Q: What does RPBE on rescaled r2SCAN geometries give for a free-standing 2.32 nm thick (100) film of Cu [Fm-3m] (13 atomic layers, 300 K, current along [001]) (remark: not checked against measurements)?
A: The G_ball/W (ΔEF = -0.2 eV) is 30.4 G₀/nm, the G_ball/W (ΔEF = -0.1 eV) is 30.7 G₀/nm, the G_ball/W (ΔEF = +0.1 eV) is 31.9 G₀/nm and the G_ball/W (ΔEF = +0.2 eV) is 31.9 G₀/nm.

Task: estimate the RPBE//rev-vdW-DF2 result for bond scission in NH2NH* to give NH2* and NH* on a β-Mo2N(001) slab terminated by Mo and N atoms.
Answer: activation energy (Ea) relative to the adsorbed reactant state 0.57 eV

Task: estimate the ωB97M-V//ωB97X-D3(BJ) result for the gas-phase dissociative electron attachment e⁻ + ZnEt2(PMe3) → ZnEt(PMe3) + C2H5⁻ (remark: not checked against measurements).
Answer: reaction threshold energy from thermochemistry at 0 K 3.11 eV

Q: What does DD-RSH-CAM give for a Cl-for-Sb substitution in zinc blende GaSb (remark: an unsure finite-size correction; spin-orbit coupling matters here, and is left out; a charge may not be stable)?
A: The charge-state transition level (0/-) referenced to the VBM is 0.71 eV, the charge-state transition level (0/-) under the CBM is 0.31 eV, the charge-state transition level (-/2-) referenced to the VBM is 0.86 eV and the charge-state transition level (-/2-) under the CBM is 0.16 eV.

Q: What does r2SCAN give for an In atom (bonded to 5 O at 2.04 to 2.28 Å) in a-InGaZnO (In:Ga:Zn = 5:1:6) (no defects, quench #3) (remark: such values missed their lab check, which had only other elements; a learned potential made the glass)?
A: The ¹¹⁵In NMR quadrupolar coupling parameter C_Q is -253 MHz and the asymmetry parameter η of the electric field gradient tensor is 0.65.

Task: estimate the HSE06+D3(BJ)//r2SCAN+rVV10 result for a single Sb adatom on monolayer h-BN (not reacted with the substrate) (remark: the same calculation in r2SCAN+rVV10 missed its lab check).
Answer: single-atom adsorption strength relative to the gas-phase atom (higher = more strongly bound) 0.24 eV

Q: What does r2SCAN+rVV10 give for the reaction GaH(g) + H* → GaH2* (insertion in a surface bond) at a surface Ga atom on GaN(0001):H (3/4 ML H, 1.05 nm² supercell)?
A: The formed Ga-Ga bond length in the final state (FS) is 2.44 Å and the interatomic distance of the newly created Ga-H bond in the reaction product is 1.55 Å.

Task: estimate the r2SCAN+rVV10 result for the reaction O-[C3H7Cl2Si]* + HfCp(NMe2)3 → O-Hf(C5H5)(NMe2)2* + [C3H7Cl2Si]NMe2* (HfCp(NMe2)3 = (cyclopentadienyl)tris(dimethylamido)hafnium) at a full inhibitor layer of trichloro(propyl)silane (bound by Si(nPr)Cl3 + H* → SiC3H7Cl2* + HCl; 2.5 per nm²), less one molecule per cell, on amorphous HfO2 surface with an OH density of 6.7 nm⁻² (A = 1.19 nm² per cell) (remark: not checked against measurements; one patch of a glass that a learned potential made).
Answer: apparent barrier (transition state vs. separated reactants) 0.95 eV and activation barrier relative to the adsorbed state 2.03 eV

Q: What does scalar-relativistic r2SCAN give for the isolated neutral Br–Zr diatomic system (lowest electronic state found, unrestricted calculation)?
A: The ⟨S²⟩ at 1.3 Å is 3.76, the ⟨S²⟩ at 1.4 Å is 3.76, the ⟨S²⟩ at 1.5 Å is 1.32, the ⟨S²⟩ at 1.6 Å is 1.26, the ⟨S²⟩ at 1.8 Å is 1.27 and the ⟨S²⟩ at 2 Å is 1.35.

Task: estimate the PBEsol result for stepped Rh(100) with a close-packed step and a single Rh adatom.
Answer: nearest-neighbour distance to Rh at the foot of the step 2.51 Å, Bader charge at the step's foot 0.00 e and absolute Hirshfeld spin moment at the foot of the step 0.00 Bohr magnetons

Task: estimate the DD-r2SCAN result for N on Ge's site next to a vacancy of Ge in diamond-cubic Ge [Fd-3m] (net spin 0 μB at charge -1 and 1 μB at charge -2) (remark: the spin is unsure; other motions may carry the capture; depends on the cell's size; such barriers missed their lab check, and real ones can be far lower).
Answer: activation barrier for capture of a hole at charge -2, Marcus model 0.45 eV

Q: What does harmonic transition-state theory on r2SCAN+rVV10//rev-vdW-DF2 give for the reaction WCp2* → W(cyclo[CCHCHCHCH])(Cp)* + H* on W(110) (remark: the same calculation in rev-vdW-DF2 missed its lab check on barriers)?
A: The log10 of the forward rate constant in s⁻¹ at 200 °C is 10.6, the log10 of the forward rate constant in s⁻¹ at 300 °C is 11.0, the log10 of the forward rate constant in s⁻¹ at 400 °C is 11.3 and the log10 of the backward rate constant in site⁻¹ s⁻¹ at 300 °C and unit coverages is 3.3.

Q: What does r2SCAN-D4//ωB97X-D3(BJ) give for the gas-phase dissociative electron attachment e⁻ + CrO3 → CrO2⁻ + O (remark: not checked against measurements; the double hybrid and the other functionals disagree)?
A: The reaction threshold energy from thermochemistry at 0 K is 2.50 eV.

Task: estimate the LC-ωPBE-D3(BJ)/SMD//B3LYP-D4 result for the aqueous cleavage of the Si-O bond of Si(OH)2F-OH by HF with H3O⁺ (3 further explicit waters, etchant at 1 mol/L, its parts already together, associative path) (remark: this method missed its lab check; in ωB97M-V/SMD it lies below a neighboring minimum, so is no barrier from that side).
Answer: ΔG of TS2 vs. separated reactants (H transfer, 25 °C) 29.3 kJ/mol

Task: estimate the rev-vdW-DF2//r2SCAN+rVV10 result for the etch step (*O)3Si(OH) + COF2(g) → (*O)3SiF + COF(OH)(g) (COF2 replacing OH) on α-cristobalite SiO2(101) with 4.9 single silanols per nm² (1.63 nm² cell) (remark: not checked against measurements).
Answer: ΔE_ads before reaction (negative if bound) -0.35 eV, net reaction energy including product desorption, relative to the separated reactants -0.69 eV, reaction energy before product desorption, relative to the separated reactants -1.38 eV and reaction energy of the product desorption step 0.69 eV

Task: estimate the r2SCAN with HSE06 band edges result for a substitutional Se impurity in C [Fd-3m] (remark: the host's gap may be too narrow).
Answer: charge-state transition level (+/0) referenced to the VBM 3.92 eV, charge-state transition level (+/0) under the CBM 1.38 eV, charge-state transition level (0/-) referenced to the VBM 4.99 eV and charge-state transition level (0/-) under the CBM 0.31 eV

Q: What does B2GP-PLYP-D3(BJ)//ωB97X-D3(BJ) give for the dissociation of TaCl3(NH2) into TaCl2(NH2) and Cl in the gas phase (remark: not checked against measurements; a ground state's spin is unsure)?
A: The bond dissociation energy (BDE) at 0 K is 4.49 eV.

Task: estimate the ωB97M-V//ωB97X-D3(BJ) result for gaseous MoHF3⁻ (anion of: trifluorohydridomolybdenum).
Answer: lowest-energy spin multiplicity 4

Q: What does PBE0-D3(BJ)//ωB97X-D3(BJ) give for the gas-phase dissociative electron attachment e⁻ + SbO(OH) → SbO + OH⁻ (remark: not checked against measurements)?
A: The reaction threshold energy from thermochemistry at 0 K is 2.01 eV.

Q: What does HSE06 on r2SCAN+rVV10 geometries give for antipolar orthorhombic Pbca ZrO2 with a boron cation fraction of 6.25% and a compensating oxygen-vacancy concentration of 1.56% of O sites (relaxed lattice parameters and positions (zero stress), one Zr30B2O63 SQS, no configurational averaging) (remark: not checked against measurements)?
A: The computed energy band gap (counting any defect levels) is 5.09 eV.

Task: estimate the rev-vdW-DF2 result for the reaction CH2NH* → CH2N* + H* on Al-terminated θ-CuAl2(001) (remark: not checked against measurements).
Answer: energy of reaction with all species adsorbed separately 0.55 eV

Q: What does r2SCAN give for an O atom (bonded to 4 Ga; 3.38 Å from the defect) at interstitial H (charge -1; as a hydroxyl; nearest metals Ga at 2.4 Å, Ga at 2.4 Å, Ga at 2.5 Å, Ga at 2.8 Å and Ga at 3.2 Å) in Ga2O3 with an amorphous structure (remark: such values missed their lab check; a learned potential made the glass; metals trap two of the electrons, and in HSE06 such forms are almost never as stable as charge +1; includes a lasting rearrangement of the glass)?
A: The NQCC C_Q for ¹⁷O is -2.97 MHz and the asymmetry parameter η of the electric field gradient tensor is 0.64.

Task: estimate the LAK on r2SCAN geometries result for an O atom (neighbours Ga at 1.85 Å (which has 4 O), Ga at 1.89 Å (4 O), In at 2.03 Å (4 O); 2.65 Å from the defect) at an O vacancy (charge +1; the missing O was bonded to 1 In and 2 Ga; nearest metals Ga at 2.2 Å, In at 2.3 Å, Ga at 2.9 Å, In at 2.9 Å and Zn at 3.6 Å) in InGaZnO4 with an amorphous structure (remark: not checked against measurements; a learned potential made the glass; this form is never the stable one in HSE06).
Answer: ¹⁷O isotropic hyperfine coupling constant -86.0 MHz, smallest-magnitude ¹⁷O A-tensor principal component -76.0 MHz, intermediate-magnitude principal value of the ¹⁷O hyperfine tensor -76.0 MHz and oxygen-17 principal hyperfine parameter A of largest magnitude -106 MHz

Task: estimate the transition-state theory on optB88-vdW//r2SCAN+rVV10 result for the reaction [C4H10O3P]* + MoCl5 → Cl* + [C4H10O3P]MoCl4* at a full inhibitor layer of butylphosphonic acid (bound by BuPO3H2 → PC4H10O3* + ½ H2; 5.7 per nm²), less one molecule per cell, on bare Ru(0001) (1.57 nm² cell, gas at 10 Pa) (remark: not checked against measurements; each molecule is taken to wait as the bound ion; from a constrained structure, not a true saddle; includes a rearrangement of the surface; the reference layer relaxed to a lower form; the top may be a constrained point on the way into the layer; with estimated vibrations).
Answer: log10 of the reaction probability per surface collision at 400 °C -0.3